- P6322 CaTa4O11(11-22) on P-3m1 BaMg2As2(10-11): r2SCAN+rVV10 with HSE06 band edges valence-band edge of the film above that of the substrate -3.81 eV, conduction-band edge of the film above that of the substrate -0.43 eV
- PbTe(111) (Fm-3m)/Zr2N2S(0001) (P63/mmc): r2SCAN+rVV10 with HSE06 band edges valence-band edge of the film above that of the substrate 1.16 eV
- Bi2GeTe4(0001) (R-3m)/MgF2(110) (P42/mnm): r2SCAN+rVV10 with HSE06 band edges valence-band edge of the film above that of the substrate 5.95 eV
- Rh2O3(100) (Pbcn)/Fe2O3(01-12) (R-3c): r2SCAN+rVV10 with HSE06 band edges valence-band edge of the film above that of the substrate 0.45 eV, conduction-band edge of the film above that of the substrate -0.43 eV
- HfZrO4(001) (P-1) [baddeleyite (001)]/SnO(001) (P4/nmm): r2SCAN+rVV10 with HSE06 band edges valence-band edge of the film above that of the substrate -3.18 eV, conduction-band edge of the film above that of the substrate 1.95 eV
- GaN(11-20) (P63mc)/AgAuF4(100) (I4/mcm): r2SCAN+rVV10 with HSE06 band edges valence-band edge of the film above that of the substrate -0.35 eV, conduction-band edge of the film above that of the substrate 0.55 eV
- CdSe(100) (F-43m)/CuI(100) (F-43m), lattice match 2: r2SCAN+rVV10 with dielectric-dependent hybrid r2SCAN band edges (remark: not checked against measurements) valence-band edge of the film above that of the substrate -1.12 eV, conduction-band edge of the film above that of the substrate -2.30 eV
- F-43m ZnS(110) on F-43m CuBr(110): r2SCAN+rVV10 with HSE06 band edges (remark: not checked against measurements) valence-band edge of the film above that of the substrate -0.97 eV, conduction-band edge of the film above that of the substrate 0.25 eV
- GeO2(100) (P42/mnm)/BaSe3(100) (P-421m): r2SCAN+rVV10 with HSE06 band edges valence-band edge of the film above that of the substrate -2.34 eV, conduction-band edge of the film above that of the substrate -0.45 eV
- BP(111)A (F-43m)/SiC(111)B (F-43m), lattice match 3: r2SCAN+rVV10 with dielectric-dependent hybrid r2SCAN band edges (remark: not checked against measurements) valence-band edge of the film above that of the substrate 1.71 eV, conduction-band edge of the film above that of the substrate 1.11 eV
- CuAlSe2(110) (I-42d)/ZrGeTe4(010) (Cmc21): r2SCAN+rVV10 with HSE06 band edges valence-band edge of the film above that of the substrate -0.61 eV, conduction-band edge of the film above that of the substrate 1.06 eV
- P63/mmc BaAgP(0001) on F-43m GaAs(111)B: r2SCAN+rVV10 with HSE06 band edges valence-band edge of the film above that of the substrate 0.40 eV, conduction-band edge of the film above that of the substrate -0.17 eV
- AlInAs2(100) (P-4m2) [zincblende (110)]/Bi2Sn2O7(110) (Fd-3m): r2SCAN+rVV10 with HSE06 band edges valence-band edge of the film above that of the substrate 1.62 eV
- CuRhO2(10-14) (R-3m)/LaAlO3(110) (Pm-3m): r2SCAN+rVV10 with HSE06 band edges valence-band edge of the film above that of the substrate 1.80 eV, conduction-band edge of the film above that of the substrate -0.78 eV
- I-42d AgAlSe2(101) on F-43m NbRuSb(100): r2SCAN+rVV10 with HSE06 band edges valence-band edge of the film above that of the substrate -0.69 eV, conduction-band edge of the film above that of the substrate 0.63 eV
- C2/c NdB3O6(10-1) on R-3m NaYS2(10-14): r2SCAN+rVV10 with HSE06 band edges (remark: 4f levels left out) valence-band edge of the film above that of the substrate -1.92 eV, conduction-band edge of the film above that of the substrate 2.34 eV